ScPb2NbO6 (Pmm2) by PBEsol -> V/N 13.7 Å^3/atom
K2Na4MnO5 (Cmcm) by r2SCAN -> calculated E_CBM − E_VBM over the mesh k-points only (may exceed the true Eg, taken as 0 if below 0.1 eV) 1.13 eV
Mg₁₄VGa (Amm2) by PBEsol -> calculated density 2.262 g/cm^3, average nearest-neighbor distance 3.035 angstrom, cell parameter a 10.10 angstrom, length of lattice vector b 6.178 angstrom, unit-cell edge length c 10.85 angstrom, average nearest-neighbor distance at the 12-coordinate V site 3.057 angstrom
NbVCSi (R3m) by MACE-MPA-0 (machine-learned potential) -> formation energy from the elements -0.47 eV atom⁻¹
TiSiC₂ (Pmm2) by rev-vdW-DF2 -> formation energy from the elements 0.26 eV atom⁻¹
GeSiO₄ (P2) by SevenNet-l3i5 (machine-learned potential) -> formation energy from the elements -2.19 eV atom⁻¹
zinc-blende AlP (F-43m) by PBEsol -> orientationally averaged electronic relative permittivity εr,∞ 8.320, mean long-wavelength refractive index 2.884, extraordinary minus ordinary refractive index 0.000; vs observed: electronic permittivity = 7.54, refractive index = 3 (zincblende, 300 K)
β-quartz silicon(IV) oxide, -3.6% (112̄0) biaxial strain by Vashishta (force field) -> strain energy 10.78 meV atom⁻¹, avg. in-plane stress (+ = tension) -3.686 GPa